Calculated properties

r2SCAN meta-GGA predicts that NbRhPt (Cmcm, No. 63) has a Rh quadrupolar asymmetry parameter ηQ of 0.79.